DFT results

At the HSE06 hybrid DFT level, a pair made of a Sr dopant on a Hf site and an O vacancy defect (Sr_Hf–Vac_O) in baddeleyite-type hafnia (on the O site with 3 Hf neighbours at a mean 2.08 Å, net spin 1 μB at charge +1 and 0 μB at charge 0) (remark: one charge is never the lowest (negative U); the host also self-traps holes; from an extrapolated curve; such barriers missed their lab check, and real ones can be far lower) shows a ΔEb for hole capture, q = 0 (classical, from potential energy curves along the configuration coordinate) of 0.10 eV and a Marcus hole-capture barrier, q = 0 of 0.12 eV.